Relaxed structures from a DFT study of an ordered monolayer of the amine C18H39N (R-NH2 → RNH2*, R = octadecyl) on bare monoclinic ZrO2(001)

They can include metastable forms, forms that only their symmetry keeps from distorting, and reference structures, such as a clean host or a free molecule. Many lattices were held, and may come from another functional. Learned potentials proposed many of the starting structures, and made any amorphous part.

A slab (18 C, 39 H, 1 N, 16 O and 8 Zr atoms), relaxed in rev-vdW-DF2 with the first 6 atoms held:
82
Lattice="5.1277 0 0 0 5.2321 0 0 0 54" pbc="T T F"
O 4.068 3.734 1
O 1.314 1.067 1.239
Zr 2.827 5.001 1.896
Zr 0.121 2.426 2.085
O 1.55 3.726 2.686
O 3.697 1.302 2.989
O 3.97 3.986 3.605
O 0.922 1.593 3.998
Zr 2.51 2.83 4.509
Zr 4.815 0.22 4.834
O 1.273 4.211 5.316
O 3.249 1.307 5.779
O 3.648 3.871 6.238
O 0.492 0.988 6.71
Zr 2.11 4.99 7.173
Zr 4.377 2.371 7.53
O 0.892 3.572 7.947
O 2.865 1.248 8.454
O 3.27 3.939 8.966
O 0.13 1.556 9.406
Zr 1.662 2.805 9.842
Zr 4.014 0.209 10.201
O 0.611 4.275 10.694
O 2.835 1.671 11.086
H 3.192 3.338 12.021
N 3.378 4.342 12.234
H 2.487 4.786 12.49
H 0.237 0.985 12.812
H 0.073 3.748 13.036
C 4.351 4.376 13.349
C 4.857 0.541 13.691
H 4.006 1.206 13.933
H 3.909 3.916 14.255
H 1.766 2.322 14.481
H 1.552 5.039 14.601
C 0.707 0.473 14.867
C 1.259 1.82 15.329
H 0.421 2.482 15.622
H 0.207 5.211 15.725
H 3.086 1.046 16.195
H 3.23 3.578 16.232
C 2.229 1.677 16.503
C 2.748 3.006 17.049
H 1.729 1.119 17.321
H 1.894 3.626 17.384
H 4.59 2.211 17.866
H 4.769 4.724 17.914
C 3.741 2.841 18.199
C 4.274 4.169 18.736
H 3.258 2.28 19.024
H 3.426 4.804 19.057
H 1.178 0.643 19.591
H 0.97 3.359 19.581
C 0.128 4.006 19.897
C 0.676 0.102 20.419
H 4.961 0.75 20.732
H 4.757 3.465 20.724
H 2.702 1.809 21.278
H 2.494 4.522 21.271
C 1.653 5.172 21.583
C 2.203 1.266 22.106
H 1.363 1.914 22.424
H 1.15 4.632 22.41
H 4.025 0.454 22.948
H 4.238 2.968 22.973
C 3.184 1.1 23.267
C 3.733 2.424 23.797
H 2.685 0.554 24.092
H 2.892 3.072 24.111
H 0.422 1.608 24.646
H 0.625 4.128 24.68
C 4.707 2.254 24.963
C 0.124 3.576 25.5
H 4.204 1.706 25.784
H 4.408 4.217 25.822
H 1.952 2.778 26.338
H 2.135 0.081 26.413
C 1.103 3.407 26.664
C 1.623 4.739 27.203
H 0.605 2.846 27.476
H 0.796 0.132 27.577
H 2.337 4.594 28.029

A slab (18 C, 39 H, 1 N, 16 O and 8 Zr atoms), relaxed in rev-vdW-DF2 with the first 6 atoms held:
82
Lattice="5.1277 0 0 0 5.2321 0 0 0 54" pbc="T T F"
O 4.068 3.734 1
O 1.314 1.067 1.239
Zr 2.827 5.001 1.896
Zr 0.121 2.426 2.085
O 1.55 3.726 2.686
O 3.697 1.302 2.989
O 3.968 3.988 3.606
O 0.922 1.593 3.996
Zr 2.505 2.834 4.511
Zr 4.811 0.224 4.834
O 1.269 4.213 5.319
O 3.248 1.312 5.779
O 3.646 3.877 6.24
O 0.49 0.993 6.712
Zr 2.11 4.998 7.175
Zr 4.377 2.378 7.531
O 0.891 3.579 7.949
O 2.864 1.255 8.454
O 3.269 3.947 8.968
O 0.131 1.561 9.406
Zr 1.66 2.813 9.843
Zr 4.012 0.217 10.205
O 0.609 4.281 10.697
O 2.835 1.679 11.087
H 3.183 3.353 12.033
N 3.378 4.356 12.242
H 2.491 4.808 12.498
H 0.276 0.968 12.804
H 0.064 3.741 13.05
C 4.353 4.385 13.357
C 4.882 0.545 13.686
H 4.043 1.229 13.917
H 3.903 3.941 14.267
H 1.855 2.275 14.47
H 1.551 5.007 14.618
C 0.723 0.469 14.868
C 1.313 1.806 15.315
H 0.493 2.502 15.581
H 0.205 0.004 15.73
H 3.073 0.947 16.24
H 3.397 3.456 16.223
C 2.251 1.64 16.512
C 2.848 2.945 17.039
H 1.699 1.14 17.333
H 2.033 3.636 17.332
H 4.581 2.009 17.938
H 5.015 4.489 17.886
C 3.793 2.735 18.222
C 4.45 4.022 18.718
H 3.667 4.755 18.998
H 3.236 2.263 19.055
H 1.508 0.305 19.543
H 1.034 3.057 19.626
C 0.263 3.804 19.902
C 0.948 5.083 20.385
H 0.18 0.597 20.672
H 4.823 3.354 20.741
H 3.131 1.365 21.227
H 2.672 4.113 21.264
C 1.898 4.849 21.559
C 2.578 0.891 22.062
H 1.807 1.624 22.369
H 1.339 4.379 22.392
H 4.766 2.395 22.907
H 4.31 5.143 22.915
C 3.537 0.642 23.226
C 4.215 1.912 23.739
H 3.442 2.641 24.049
H 2.986 0.159 24.057
H 0.815 0.926 24.594
H 1.316 3.387 24.581
C 0.047 1.662 24.903
C 0.734 2.931 25.408
H 4.625 1.188 25.74
H 5.095 3.68 25.685
H 2.412 1.927 26.327
H 2.957 4.407 26.278
C 1.657 2.687 26.601
C 2.358 3.955 27.087
H 1.068 2.247 27.429
H 1.63 4.714 27.419
H 3.036 3.746 27.929

A slab (18 C, 39 H, 1 N, 16 O and 8 Zr atoms), relaxed in rev-vdW-DF2 with the first 6 atoms held:
82
Lattice="5.1277 0 0 0 5.2321 0 0 0 54" pbc="T T F"
O 4.068 3.734 1
O 1.314 1.067 1.239
Zr 2.827 5.001 1.896
Zr 0.121 2.426 2.085
O 1.55 3.726 2.686
O 3.697 1.302 2.989
O 3.969 3.987 3.605
O 0.921 1.593 3.998
Zr 2.509 2.832 4.509
Zr 4.813 0.222 4.836
O 1.269 4.209 5.32
O 3.247 1.309 5.779
O 3.647 3.875 6.236
O 0.492 0.993 6.709
Zr 2.109 4.994 7.172
Zr 4.377 2.377 7.531
O 0.884 3.585 7.953
O 2.864 1.252 8.454
O 3.26 3.944 8.957
O 0.132 1.565 9.404
Zr 1.657 2.816 9.847
Zr 4.002 0.217 10.192
O 0.59 4.28 10.706
O 2.839 1.68 11.082
H 3.237 3.339 12.077
N 3.284 4.371 12.195
H 2.327 4.72 12.326
H 4.906 0.248 13.022
H 0.333 3.033 12.976
C 4.175 4.71 13.337
C 4.92 3.477 13.833
H 4.185 2.722 14.17
H 3.582 5.157 14.155
H 2.048 2.073 14.603
H 1.507 4.538 14.624
C 0.772 3.781 14.963
C 1.51 2.536 15.455
H 0.77 1.783 15.789
H 0.235 4.247 15.812
H 3.752 1.091 16.267
H 3.237 3.564 16.265
C 2.489 2.818 16.595
C 3.205 1.568 17.105
H 2.455 0.823 17.436
H 1.943 3.293 17.435
H 0.302 0.109 17.927
H 4.935 2.587 17.922
C 4.18 1.846 18.25
C 4.885 0.591 18.764
H 3.634 2.326 19.087
H 4.127 5.086 19.093
H 1.495 1.594 19.583
H 1.969 4.346 19.592
C 0.732 0.861 19.911
C 1.425 4.831 20.427
H 0.189 1.346 20.746
H 0.659 4.1 20.751
H 3.168 0.584 21.255
H 3.619 3.333 21.27
C 2.396 5.092 21.579
C 3.07 3.823 22.1
H 1.852 0.352 22.41
H 2.293 3.099 22.414
H 0.104 2.293 22.963
H 4.817 4.785 22.951
C 4.031 4.069 23.263
C 4.683 2.789 23.788
H 3.892 2.077 24.095
H 3.484 4.565 24.089
H 1.714 1.249 24.674
H 1.302 3.733 24.652
C 0.508 3.025 24.959
C 1.147 1.742 25.49
H 0.352 1.029 25.778
H 5.088 3.525 25.783
H 3.283 0.174 26.42
H 2.871 2.684 26.395
C 2.075 1.972 26.683
C 2.701 0.681 27.208
H 1.503 2.463 27.493
H 1.924 5.208 27.548
H 3.378 0.87 28.056

A slab (36 C, 78 H, 2 N, 48 O and 24 Zr atoms), relaxed in rev-vdW-DF2 with the first 18 atoms held:
188
Lattice="-10.2553 5.2321 0 -5.1277 -5.2321 0 0 0 54" pbc="T T F"
O -11.315 -1.499 1
O -6.187 -1.498 1
O -11.315 3.734 1
O -14.069 1.067 1.239
O -8.942 1.067 1.239
O -3.814 1.067 1.239
Zr -12.556 -0.231 1.896
Zr -7.429 -0.231 1.896
Zr -2.301 -0.231 1.896
Zr -5.007 -2.806 2.085
Zr -10.134 2.426 2.085
Zr -5.007 2.426 2.085
O -8.705 -1.506 2.686
O -3.577 -1.506 2.686
O -8.705 3.726 2.686
O -6.558 -3.93 2.989
O -11.686 1.302 2.989
O -6.558 1.302 2.989
O -11.409 -1.247 3.61
O -6.286 -1.234 3.588
O -11.411 3.977 3.602
O -4.197 -3.645 3.992
O -9.333 1.573 4.011
O -4.21 1.594 3.993
Zr -7.744 -2.403 4.489
Zr -2.611 -2.409 4.507
Zr -7.731 2.805 4.513
Zr -5.418 -5.027 4.817
Zr -5.46 0.235 4.837
Zr -10.566 0.202 4.859
O -3.857 -1.008 5.305
O -8.981 4.177 5.325
O -9.007 -1.071 5.376
O -6.99 -3.938 5.731
O -12.138 1.285 5.782
O -7.034 1.277 5.778
O -11.722 -1.388 6.236
O -6.599 -1.362 6.167
O -1.487 -1.39 6.236
O -4.628 -4.261 6.689
O -4.629 1.05 6.725
O -9.785 0.965 6.772
Zr -3 -0.198 7.114
Zr -13.281 -0.29 7.167
Zr -8.121 -0.255 7.178
Zr -5.833 -2.825 7.457
Zr -11.044 2.349 7.551
Zr -5.817 2.451 7.636
O -4.244 -1.562 7.93
O -9.438 3.558 7.961
O -9.372 -1.557 8.137
O -7.368 -3.929 8.349
O -12.642 1.305 8.435
O -7.389 1.261 8.482
O -6.917 -1.308 8.804
O -12.163 -1.257 8.874
O -1.867 -1.263 9.004
O -5.023 -3.584 9.368
O -4.996 1.66 9.548
O -10.229 1.531 9.591
Zr -8.32 -2.669 9.809
Zr -8.541 2.754 9.827
Zr -3.621 -2.221 9.863
Zr -0.86 0.081 10.191
Zr -6.366 0.194 10.208
Zr -11.805 0.43 10.231
O -9.283 4.435 10.608
O -4.756 -0.904 10.785
O -7.343 -3.917 11.013
O -7.393 1.74 11.105
H -8.803 -0.369 11.226
O -12.813 1.88 11.152
N -8.024 -1.043 11.315
O -11.216 -0.886 11.592
H -11.427 -1.837 11.731
H -1.827 -1.806 12.158
N -1.326 -0.911 12.326
H -2.015 -0.256 12.718
H -14.273 0.355 12.652
H -7.386 -2.331 12.845
C -8.023 -1.435 12.752
H -5.652 0.194 12.752
H -9.891 3.228 12.923
H -9.051 -1.73 13.041
C -10.506 4.053 13.321
H -8.017 0.609 13.497
C -14.74 0.024 13.593
C -7.528 -0.356 13.724
C -6.011 -0.19 13.726
H -12.035 0.817 13.745
H -5.536 -1.188 13.823
H -3.585 1.125 13.831
H -5.089 -4.364 13.974
H -10.961 3.693 14.263
H -8.054 3.938 14.3
C -13.646 -0.333 14.601
H -7.854 -0.646 14.742
C -12.54 0.715 14.724
H -5.871 1.758 14.665
C -5.469 0.735 14.813
C -3.941 0.785 14.823
H -6.632 -3.127 14.892
H -3.547 -0.244 14.959
H -9.824 1.413 14.97
H -12.983 1.704 14.955
H -11.102 -0.656 15.575
H -14.099 -0.513 15.596
H -8.896 -2.518 15.788
C -11.516 0.348 15.798
H -5.835 0.401 15.804
C -6.963 -3.488 15.885
H -4.514 -2.212 15.894
C -10.369 1.347 15.932
C -3.361 1.69 15.908
H -1.431 0.716 15.987
H -10.783 2.357 16.121
H -7.683 2.057 16.243
H -12.031 0.25 16.775
C -4.826 -2.552 16.901
H -6.757 -1.572 16.869
H -2.341 -1.319 16.895
H -8.968 -0.011 16.875
H -3.703 1.341 16.902
H -4.423 -3.579 17.011
C -6.351 -2.599 16.964
C -9.388 1 17.05
C -8.249 2.008 17.192
H -8.673 3.02 17.341
H -5.569 2.688 17.507
H -4.584 -0.615 17.835
C -2.671 -1.63 17.906
H -10.418 4.785 17.902
H -6.666 -2.958 17.963
C -4.198 -1.646 17.958
H -9.938 0.93 18.009
H -12.545 2.571 18.044
H -6.894 0.664 18.215
C -7.295 1.69 18.341
C -6.135 2.677 18.458
H -11.66 -1.531 18.582
H -8.573 -1.909 18.766
H -2.404 0.322 18.799
C -2.038 -0.712 18.95
H -13.358 0.377 18.916
C -10.767 4.507 18.918
H -4.524 -1.973 18.964
H -10.407 3.473 19.089
H -7.862 1.671 19.294
H -4.803 1.322 19.497
C -5.185 2.357 19.611
C -9.133 -1.91 19.72
H -5.328 -3.984 19.752
H -9.511 -0.878 19.845
C -4.997 -5.024 19.943
C -13.727 0.144 19.935
H -11.187 1.207 19.877
H -6.481 -1.198 20.042
H -2.384 -1.01 19.958
H -13.408 -0.896 20.143
H -5.752 2.361 20.564
H -7.781 -3.269 20.724
H -3.121 -3.105 20.731
C -8.182 -2.246 20.868
C -11.535 1 20.907
C -13.061 1.086 20.937
C -7.022 -1.262 21.006
H -0.24 -0.045 20.956
H -11.23 -0.04 21.127
H -7.423 -0.245 21.191
H -4.343 -0.598 21.251
H -11.121 3.002 21.673
H -8.751 -2.279 21.818
H -9.747 1.877 21.811
H -5.647 -2.651 21.932
C -10.844 1.955 21.88
H -13.424 0.854 21.958
C -6.035 -1.63 22.114
C -4.863 -0.657 22.227
H -2.145 0.005 22.438
H -5.247 0.364 22.421
H -11.132 1.737 22.922
H -3.475 -2.053 23.115
H -6.57 -1.678 23.082
C -3.853 -1.034 23.312
C -2.68 -0.058 23.401
H -3.025 0.959 23.648
H -1.952 -0.363 24.169
H -4.37 -1.084 24.288

A slab (36 C, 78 H, 2 N, 48 O and 24 Zr atoms), relaxed in rev-vdW-DF2 with the first 18 atoms held:
188
Lattice="-10.2553 5.2321 0 -5.1277 -5.2321 0 0 0 54" pbc="T T F"
O -11.315 -1.499 1
O -6.187 -1.498 1
O -11.315 3.734 1
O -14.069 1.067 1.239
O -8.942 1.067 1.239
O -3.814 1.067 1.239
Zr -12.556 -0.231 1.896
Zr -7.429 -0.231 1.896
Zr -2.301 -0.231 1.896
Zr -5.007 -2.806 2.085
Zr -10.134 2.426 2.085
Zr -5.007 2.426 2.085
O -8.705 -1.506 2.686
O -3.577 -1.506 2.686
O -8.705 3.726 2.686
O -6.558 -3.93 2.989
O -11.686 1.302 2.989
O -6.558 1.302 2.989
O -11.411 -1.257 3.604
O -6.283 -1.246 3.616
O -11.408 3.999 3.572
O -4.211 -3.639 3.994
O -9.32 1.579 3.987
O -4.208 1.57 4.015
Zr -7.721 -2.444 4.517
Zr -2.611 -2.404 4.478
Zr -7.736 2.816 4.508
Zr -5.455 -5.006 4.837
Zr -10.54 0.201 4.815
Zr -5.436 0.198 4.868
O -8.99 -1.086 5.334
O -8.983 4.211 5.311
O -3.87 -1.06 5.364
O -12.113 1.286 5.716
O -7.04 -3.978 5.784
O -7.017 1.275 5.784
O -1.459 -1.373 6.123
O -11.74 -1.397 6.246
O -6.599 -1.413 6.25
O -4.632 -4.194 6.727
O -9.742 0.962 6.683
O -4.67 0.968 6.8
Zr -8.157 -0.32 7.149
Zr -13.237 -0.176 7.11
Zr -2.976 -0.263 7.164
Zr -10.935 2.433 7.437
Zr -5.934 2.346 7.565
Zr -5.806 -2.812 7.695
O -9.352 3.705 7.95
O -9.483 -1.642 8.006
O -4.222 -1.588 8.091
O -12.446 1.306 8.333
O -7.545 1.292 8.414
O -7.467 -3.963 8.52
O -1.73 -1.304 8.703
O -7.041 -1.273 8.903
O -12.136 -1.242 9.052
O -10.124 1.719 9.374
O -5.034 -3.545 9.57
O -5.234 1.59 9.665
Zr -3.175 -2.635 9.791
Zr -8.596 -2.495 9.83
Zr -8.823 3.158 9.917
Zr -11.066 0.129 10.16
Zr -6.883 0.471 10.194
Zr -1.415 0.158 10.264
O -9.079 -0.674 10.619
O -10.005 4.38 10.885
O -2.957 -1.031 10.962
O -12.439 1.271 10.982
O -7.446 -3.436 11.147
O -7.778 1.932 11.174
H -6.172 -1.922 11.538
H -4.77 -0.978 11.525
N -5.803 -0.961 11.688
H -6.781 3.36 12.081
N -11.527 -0.925 12.27
H -12.324 -0.343 12.565
H -4.746 1.143 12.666
H -9.701 -1.633 13.026
H -9.446 0.816 13.018
C -6.081 -0.505 13.082
H -7.09 -0.057 13.103
C -10.544 -1.014 13.377
H -3.362 -0.884 13.382
H -7.532 -3.83 13.48
C -5.025 0.504 13.529
H -6.101 -1.371 13.768
C -10.011 0.338 13.84
C -3.763 -0.146 14.101
H -10.849 1.017 14.092
H -11.006 -1.537 14.235
H -5.073 -3.572 14.3
H -5.46 1.178 14.283
H -1.048 -0.551 14.403
C -2.676 0.881 14.416
H -7.711 1.698 14.518
H -8.45 -0.747 14.853
H -4.035 -0.703 15.019
C -1.426 0.267 15.048
H -8.211 -3.579 15.101
C -9.101 0.127 15.057
C -5.442 -3.941 15.278
C -8.203 1.309 15.432
H -13 2.147 15.429
H -14.07 -0.111 15.584
H -5.867 -3.058 15.8
H -8.81 2.145 15.827
H -9.713 -0.163 15.932
H -5.728 2.439 15.877
H -1.696 -0.203 16.014
H -6.585 0.023 16.045
C -14.525 0.758 16.102
C -13.454 1.812 16.382
C -7.134 0.896 16.451
H -10.847 2.752 16.71
H -3.686 -2.523 16.817
C -6.122 1.986 16.806
H -8.636 -2.316 16.911
H -11.853 0.448 16.907
H -14.912 0.369 17.064
H -4.491 0.6 17.092
C -12.36 1.336 17.337
H -6.624 2.809 17.348
H -7.624 0.529 17.373
C -4.941 1.461 17.626
C -11.322 2.414 17.652
C -8.984 -2.723 17.88
H -6.292 -1.888 17.906
H -8.745 3.381 17.994
H -2.234 1.094 18.114
H -11.839 3.304 18.063
H -9.734 1.062 18.228
H -12.827 0.99 18.28
H -9.419 -1.865 18.43
H -5.305 1.059 18.591
C -10.244 1.958 18.635
C -7.784 -3.268 18.656
C -6.684 -2.23 18.884
C -9.204 3.037 18.941
H -3.998 -1.394 19.016
H -11.742 -1.232 19.239
H -5.088 -3.643 19.272
H -7.123 -1.333 19.364
H -9.713 3.925 19.367
H -7.606 1.68 19.472
H -8.128 -3.659 19.633
H -10.723 1.629 19.578
C -5.53 -2.744 19.746
C -8.105 2.573 19.898
C -4.433 -1.705 19.986
C -12.178 -1.59 20.192
H -1.783 -0.833 20.232
H -4.886 -0.793 20.423
H -9.577 -0.667 20.381
H -13.107 2.127 20.473
H -12.668 -0.706 20.647
H -5.929 -3.082 20.723
H -5.462 2.252 20.658
H -8.563 2.235 20.847
C -3.32 -2.201 20.911
C -11.052 -2.078 21.106
C -2.24 -1.153 21.188
C -9.963 -1.032 21.353
H -7.292 -0.156 21.45
H -9.871 4.977 21.48
H -2.715 -0.247 21.614
H -8.365 -2.446 21.687
H -10.918 2.69 21.709
H -3.766 -2.526 21.871
H -10.405 -0.148 21.854
H -6.348 2.828 22.075
C -11.4 3.591 22.138
C -8.794 -1.558 22.188
C -7.698 -0.516 22.41
C -10.331 4.645 22.43
H -12.812 0.323 22.737
H -5.686 -4.92 22.862
H -8.754 3.26 22.944
H -6.86 -0.924 22.997
H -8.089 0.363 22.951
H -11.861 3.263 23.09
H -9.175 -1.914 23.164
C -9.234 4.156 23.378
C -13.301 -0.013 23.666
H -13.75 0.875 24.141
H -12.517 -0.393 24.339
H -9.696 3.824 24.327

A slab (36 C, 78 H, 2 N, 48 O and 24 Zr atoms), relaxed in rev-vdW-DF2 with the first 18 atoms held:
188
Lattice="-10.2553 5.2321 0 -5.1277 -5.2321 0 0 0 54" pbc="T T F"
O -11.315 -1.499 1
O -6.187 -1.498 1
O -11.315 3.734 1
O -14.069 1.067 1.239
O -8.942 1.067 1.239
O -3.814 1.067 1.239
Zr -12.556 -0.231 1.896
Zr -7.429 -0.231 1.896
Zr -2.301 -0.231 1.896
Zr -5.007 -2.806 2.085
Zr -10.134 2.426 2.085
Zr -5.007 2.426 2.085
O -8.705 -1.506 2.686
O -3.577 -1.506 2.686
O -8.705 3.726 2.686
O -6.558 -3.93 2.989
O -11.686 1.302 2.989
O -6.558 1.302 2.989
O -11.418 -1.246 3.618
O -6.288 -1.244 3.608
O -11.411 3.982 3.602
O -4.198 -3.648 3.989
O -9.329 1.586 3.992
O -4.207 1.596 3.993
Zr -7.755 -2.394 4.509
Zr -2.617 -2.401 4.507
Zr -7.751 2.83 4.519
Zr -5.437 -5.013 4.826
Zr -10.569 0.226 4.838
Zr -5.446 0.229 4.833
O -8.997 -1.031 5.339
O -3.856 -1.012 5.307
O -8.998 4.188 5.344
O -6.998 -3.915 5.765
O -12.125 1.312 5.77
O -7.006 1.314 5.785
O -1.478 -1.353 6.231
O -6.616 -1.342 6.239
O -11.745 -1.353 6.271
O -4.624 -4.229 6.683
O -9.742 1.017 6.703
O -4.631 1.007 6.704
Zr -13.28 -0.233 7.191
Zr -8.156 -0.239 7.192
Zr -3.016 -0.234 7.159
Zr -5.87 -2.845 7.497
Zr -10.988 2.389 7.529
Zr -5.882 2.367 7.547
O -4.233 -1.653 7.918
O -9.381 -1.645 7.988
O -9.399 3.636 8.031
O -7.371 -3.97 8.431
O -12.482 1.255 8.428
O -7.392 1.25 8.465
O -1.862 -1.278 8.941
O -12.156 -1.281 9.028
O -6.998 -1.307 8.979
O -4.952 -3.699 9.342
O -10.086 1.538 9.406
O -4.995 1.54 9.403
Zr -3.443 -2.403 9.826
Zr -8.594 -2.457 9.86
Zr -8.613 2.819 9.923
Zr -1.065 0.239 10.131
Zr -11.354 0.221 10.216
Zr -6.256 0.199 10.212
O -4.532 -0.953 10.633
O -9.665 -1.034 10.73
O -9.78 4.236 10.838
O -12.538 1.695 11.017
O -7.399 -3.697 11.089
O -7.433 1.662 11.095
H -7.249 -1.9 12.064
N -6.847 -0.964 12.259
H -13.083 -0.676 12.307
N -12.053 -0.609 12.353
H -11.686 -1.557 12.514
H -9.774 0.834 12.548
H -5.076 -1.957 12.712
H -7.584 -0.394 12.689
H -4.818 0.676 12.699
C -5.734 -1.23 13.209
H -2.915 -0.642 13.201
H -12.189 1.276 13.233
C -11.682 0.324 13.457
C -10.176 0.541 13.537
C -4.932 0.011 13.578
H -7.797 1.875 13.74
H -9.681 -0.422 13.778
H -6.13 -1.703 14.127
C -3.534 -0.364 14.075
H -5.94 -4.632 14.204
H -10.17 2.589 14.235
H -8.104 -3.519 14.31
H -5.47 0.591 14.347
H -12.059 -0.052 14.424
C -9.776 1.606 14.562
H -3.591 -1.267 14.713
C -8.257 1.691 14.73
H -10.937 -2.26 14.863
C -2.866 0.759 14.863
H -7.881 0.703 15.066
C -1.384 0.52 15.151
H -3.969 -3.602 15.328
H -8.168 3.748 15.405
H -1.233 -0.517 15.511
H -10.246 1.39 15.54
C -7.787 2.757 15.723
H -3.408 0.896 15.82
H -6.261 -2.702 15.909
H -8.9 -1.242 15.922
C -6.264 2.8 15.86
C -5.952 -3.731 16.179
H -5.907 1.801 16.177
C -4.433 -3.767 16.322
H -11.206 -0.382 16.546
H -12.176 2.638 16.469
H -14.367 0.455 16.644
H -8.238 2.568 16.715
C -10.857 -1.39 16.841
C -9.329 -1.398 16.932
H -4.235 -1.716 16.975
H -6.797 -0.229 16.987
H -6.42 -3.928 17.164
H -8.99 -2.404 17.247
C -3.909 -2.723 17.305
C -12.647 2.496 17.462
H -9.096 0.654 17.582
H -10.146 3.708 17.588
H -11.284 -1.575 17.845
H -12.32 1.498 17.814
C -8.763 -0.355 17.894
C -7.237 -0.381 17.994
H -2.204 -0.668 18.067
H -4.698 0.79 18.087
H -4.382 -2.88 18.295
H -6.907 -1.387 18.316
C -1.877 -1.665 18.422
H -7.005 1.675 18.631
C -10.614 3.555 18.58
H -13.238 -0.5 18.702
H -9.193 -0.515 18.901
H -10.288 2.551 18.917
C -6.68 0.667 18.956
C -5.157 0.641 19.085
H -5.285 -4.851 19.215
H -7.763 -3.388 19.206
H -2.351 -1.804 19.413
H -4.834 -0.364 19.416
C -10.091 4.609 19.553
H -10.078 -2.534 19.724
C -13.698 -0.648 19.698
H -11.172 0.481 19.808
H -7.129 0.516 19.957
H -8.25 3.578 20.033
C -4.621 1.694 20.055
C -8.227 -3.551 20.199
H -5.714 -2.385 20.344
H -13.452 1.41 20.319
H -2.768 0.677 20.526
H -10.56 4.46 20.545
C -13.152 0.402 20.664
H -8.032 -1.497 20.847
C -11.632 0.345 20.806
H -9.122 1.506 20.824
H -11.335 -0.669 21.141
H -5.081 1.54 21.051
C -7.706 -2.502 21.18
C -6.187 -2.514 21.339
H -3.659 -1.317 21.436
H -11.385 2.394 21.458
H -5.862 -3.509 21.699
H -13.622 0.271 21.658
C -9.53 1.348 21.84
C -11.057 1.383 21.769
H -6.003 -0.445 21.927
H -9.203 0.336 22.145
H -8.179 -2.661 22.169
C -5.665 -1.434 22.286
C -4.142 -1.442 22.42
H -9.253 3.405 22.508
H -3.785 -2.396 22.841
H -11.479 1.224 22.78
C -8.942 2.387 22.794
H -7.84 2.362 22.795
H -3.784 -0.631 23.073
H -6.126 -1.571 23.282
H -9.283 2.216 23.828
